Q: What does rVV10 give for the (110) surface of GaInLaCa (F-43m) (slab thickness = 10.7 Å) (remark: doubtful: it includes the strain energy of another functional's geometry)?
A: The surface energy σ is 0.81 J/m^2.

Q: What does SG4 give for the (010) surface of ZrAuInTe3 (Cmcm) (slab thickness = 14.9 Å) (remark: doubtful: it includes the strain energy of another functional's geometry)?
A: The surface energy σ is 0.11 J/m^2.

Q: What does r2SCAN+SOC give for the (10-10) surface of Rb2NaP (P63/mmc) (4.6 Å film) (remark: doubtful: it includes the strain energy of another functional's geometry)?
A: The surface energy σ is 0.20 J/m^2.

Q: What does PET-OMat-S (machine-learned potential) give for the (110) surface of Zn3AuPt2 (P4/mmm) (slab thickness = 8.0 Å)?
A: The surface energy σ is 1.21 J/m^2.

Task: estimate the GGA-PBEsol result for the (10-11) surface of MoTa2N3 (P-62m) (slab thickness = 9.7 Å).
Answer: surface energy σ 2.19 J/m^2

Task: estimate the HSE result for the (100) surface of Ga3PtLa (I4mm) (slab thickness = 6.5 Å) (remark: doubtful: it includes the strain energy of another functional's geometry).
Answer: surface energy σ 1.25 J/m^2

Q: What does r²SCAN give for the (11-20) surface of BaV2F6 (P-31m) (11.0 Å film) (remark: not the ground state)?
A: The surface energy σ is 0.71 J/m^2.

Task: estimate the PET-MAD-S 1.6 (machine-learned potential) result for the (0001) surface of ZnLi2Si (P63/mmc) (slab thickness = 12.2 Å).
Answer: surface energy σ 0.42 J/m^2

Task: estimate the GGA-PBEsol result for the (010) surface of HgCuSI (Pna21) (slab thickness = 12.5 Å).
Answer: surface energy σ 0.26 J/m^2

Q: What does r²SCAN give for the (110) surface of ZrTa3Ga2 (Fmm2) (4.5 Å film)?
A: The surface energy σ is 2.09 J/m^2.

Q: What does GGA-PBEsol give for the (10-10) surface of HfNbCSn (P63mc) (slab thickness = 8.4 Å)?
A: The surface energy σ is 2.55 J/m^2.

Task: estimate the EAM (force field) result for the (10-11) surface of Fe7W6 (R-3m) (slab thickness = 8.0 Å).
Answer: surface energy σ 2.85 J/m^2

Q: What does rMS-RPBEl give for the (010) surface of Rb2LiAs (Cmcm) (12.3 Å film) (remark: doubtful: it includes the strain energy of another functional's geometry)?
A: The surface energy σ is 0.46 J/m^2.

Q: What does r²SCAN give for the (100) surface of CdZn4O5 (I-4) (14.7 Å film)?
A: The surface energy σ is 1.55 J/m^2.

Task: estimate the LDA result for the (101) surface of Ga2Ca3O6 (I4/mmm) (slab thickness = 11.1 Å) (remark: doubtful: it includes the strain energy of another functional's geometry).
Answer: surface energy σ 0.99 J/m^2

Q: What does r²SCAN give for the (010) surface of MnBiO4 (Cmmm) (10.1 Å film)?
A: The surface energy σ is 0.73 J/m^2.

Q: What does PET-OMAD-S (machine-learned potential) give for the (100) surface of Zn3SSeTe (Imm2) (8.1 Å film)?
A: The surface energy σ is 0.35 J/m^2.

Task: estimate the PET-OMat-S (machine-learned potential) result for the (100) surface of Al3Pt2Sr2 (C2/m) (slab thickness = 9.7 Å).
Answer: surface energy σ 0.88 J/m^2

Q: What does HSE give for the (110) surface of Ta3As (I-4) (slab thickness = 14.5 Å) (remark: doubtful: it includes the strain energy of another functional's geometry)?
A: The surface energy σ is 1.99 J/m^2.

Q: What does HSE give for the (001) surface of RuGeSi (P4/nmm) (slab thickness = 10.7 Å) (remark: doubtful: it includes the strain energy of another functional's geometry)?
A: The surface energy σ is 1.19 J/m^2.

Q: What does LDA give for the (110) surface of Zn4IrY5 (P4/mmm) (slab thickness = 9.9 Å) (remark: doubtful: it includes the strain energy of another functional's geometry)?
A: The surface energy σ is 1.46 J/m^2.

Task: estimate the r2SCAN+D3(BJ)-ATM result for the (010) surface of Ga6Ag5Mg (C2/m) (slab thickness = 4.4 Å).
Answer: surface energy σ 1.03 J/m^2

Task: estimate the HSE result for the (10-10) surface of SrSiV2O8 (P-3) (slab thickness = 4.6 Å).
Answer: surface energy σ 0.81 J/m^2

Task: estimate the HSE03 result for the (110) surface of RhRuZrMg (F-43m) (slab thickness = 6.7 Å) (remark: doubtful: it includes the strain energy of another functional's geometry).
Answer: surface energy σ 2.04 J/m^2

Q: What does r²SCAN give for the (110) surface of TiTa2Ru4Al (P4/mmm) (4.4 Å film)?
A: The surface energy σ is 2.45 J/m^2.

Task: estimate the r²SCAN result for the (11-20) surface of AlFeMnMoV (R3m) (slab thickness = 8.1 Å).
Answer: surface energy σ 2.86 J/m^2

Q: What does r2SCAN-L give for the (010) surface of AgGe2As3 (Cc) (slab thickness = 18.3 Å) (remark: doubtful: it includes the strain energy of another functional's geometry)?
A: The surface energy σ is 0.55 J/m^2.

Q: What does HISS give for the (10-10) surface of Ga6Au3Sr2 (P-62m) (slab thickness = 13.6 Å) (remark: doubtful: it includes the strain energy of another functional's geometry)?
A: The surface energy σ is 0.85 J/m^2.

Q: What does MS-B86bl give for the (001) surface of Hf4ScN4 (I4/m) (slab thickness = 9.0 Å) (remark: doubtful: it includes the strain energy of another functional's geometry)?
A: The surface energy σ is 1.49 J/m^2.

Task: estimate the HSEsol result for the (010) surface of Ga3NP2 (Imm2) (slab thickness = 10.9 Å) (remark: doubtful: it includes the strain energy of another functional's geometry).
Answer: surface energy σ 0.96 J/m^2

Task: estimate the PET-MAD-S 1.6 (machine-learned potential) result for the (100) surface of AlAg (C2/m) (slab thickness = 4.1 Å).
Answer: surface energy σ 1.08 J/m^2

Q: What does r²SCAN give for the (100) surface of AlAuLa (Imm2) (slab thickness = 4.6 Å)?
A: The surface energy σ is 1.20 J/m^2.